Mo5VW6 (Immm, no. 71)
functional: r²SCAN
V 3d projected DOS at the Fermi level (states/eV per V atom): 0.57
W 5d projected DOS at the Fermi level (states/eV per W atom): 0.30
Mo 4d projected DOS at the Fermi level (states/eV per Mo atom): 0.42

AlLu3O6 (R-3, no. 148)
functional: r²SCAN
shear modulus μ: 80.4 GPa
tensile modulus: 209 GPa
Poisson's ratio: 0.30
volumetric mass density: 8.71 g/cc
inverse volume compressibility: 176 GPa
universal elastic anisotropy index: 0.36

IrSi2Y (Immm, no. 71)
functional: r²SCAN
remark: metallic, and in good metals electrons carry most of the heat
ratio of bulk modulus to shear modulus: 2.00
longitudinal wave speed cL: 5.59 km/s
vt: 3.06 km/s
average sound velocity: 3.41 km/s
θD: 390 K
minimum lattice thermal conductivity: 0.96 W/m-K

Cl6Cs2MnTl2 (C2/m, no. 12)
functional: HSE
calculated bandgap: 4.2 eV

NaLi2AsS4 (I-42m)
functional: r²SCAN
convex hull distance ΔE_hull: 0.0 meV per atom
cohesion energy: 3.32 eV/atom
volumetric mass density: 2.37 g/cc

Cu2GeSTe2 (Imm2, no. 44)
functional: r²SCAN
absolute value of eQV_zz/h at the germanium nucleus: 32.2 MHz
highest ν_NQR(Ge): 4.92 MHz
principal EFG component Vzz at the Te site: 43.4 ×10²¹ V/m²
EFG asymmetry (Te): 0.02
principal EFG component Vzz at the S site: 13.1 ×10²¹ V/m²
EFG asymmetry (S): 0.48

AcCl6KMn (P-31c, no. 163)
functional: r2SCAN+U+rVV10
magnitude of the Mn spin magnetic moment with spin-orbit coupling: 4.51 μ_B

Ca2AuGa2 (C2/m)
functional: r²SCAN
ħω_p (intraband, unscreened): 3.30 eV
minimum principal-axis bare plasma energy ħω_p,min: 2.37 eV
first (lowest) plasmon energy: 12.16 eV
quasi-static Q_LSPR (−ε1/ε2) at 633 nm: 0.39
solar absorptance at zero transmittance: 40 %
luminous transmittance T_lum for a 10 nm thin film: 32 %

AuCuMgZr (F-43m, no. 216)
functional: r²SCAN
density of states at the Fermi level with spin-orbit coupling: 0.43 per eV per atom

AuBiYb (P63mc, no. 186)
functional: r2SCAN+rVV10
Im ε_inter at ħω = 3 eV: 24
Im ε_inter at ħω = 5 eV: 7.0

Nb13Rh3 (Amm2, no. 38)
functional: r²SCAN
average atomic basin volume of niobium from Bader analysis: 16.5 Å^3
average atomic basin volume of rhodium from Bader analysis: 19.9 Å^3

CdCe2Pd2 (P4/mbm, no. 127)
functional: r²SCAN
average atomic basin volume of cerium from Bader analysis: 21.7 Å^3
average atomic basin volume of palladium from Bader analysis: 24.5 Å^3
average atomic basin volume of cadmium from Bader analysis: 26.9 Å^3

Ga3Mg2Mo (Cmcm, no. 63)
functional: r²SCAN
average QTAIM charge of Mg: 1.56 e
average QTAIM charge of Mo: -0.77 e
average QTAIM charge of Ga: -0.78 e

Cl6Cu4FMn (F-43m, no. 216)
functional: r2SCAN+U
volume-specific absorption cross-section σ_abs/V of a small sphere in H₂O (400–700 nm): 1.7 μm²/μm³
volume-specific absorption cross-section σ_abs/V of a small sphere in H₂O (700–1350 nm): 1.9 μm²/μm³

LaHf2Co9 (R-3m)
functional: r²SCAN
density of states at the Fermi level with spin-orbit coupling: 0.97 per eV per atom
E_coh with spin-orbit coupling: 4.90 eV/atom

Ca3Rh2Zn9 (Immm)
functional: r²SCAN
shear modulus μ: 30.1 GPa
tensile modulus: 79.1 GPa
Poisson's ratio: 0.31
volumetric mass density: 6.10 g/cc
inverse volume compressibility: 69.1 GPa
universal elastic anisotropy index: 0.93